Simulation summary

r2SCAN ΔSCF on r2SCAN+rVV10 geometries run on amorphous Al2O3 surface at a coverage of 7.2 OH per nm², Ru atom (in a molecule with no bond to the surface; bonded to 10 C) of intact adsorbed (2,4-dimethylpentadienyl)(ethylcyclopentadienyl)ruthenium, adsorbed at a surface density of 0.90 × 10¹⁴ per cm² (remark: not checked against measurements; one small patch, and a learned potential made the glass; the surface is metastable, as it has a lower form; less sure for a transition metal in a compound) finished: core-level Ru 3d5/2 binding-energy shift (relative to Ru bonded to 10 C in gaseous Ru(EtCp)(dmpd)) = -0.20 eV, initial-state part of the Ru 3d5/2 shift (relative to Ru bonded to 10 C in gaseous Ru(EtCp)(dmpd)) = 0.46 eV, final-state (screening) part of the Ru 3d5/2 shift (relative to Ru bonded to 10 C in gaseous Ru(EtCp)(dmpd)) = -0.66 eV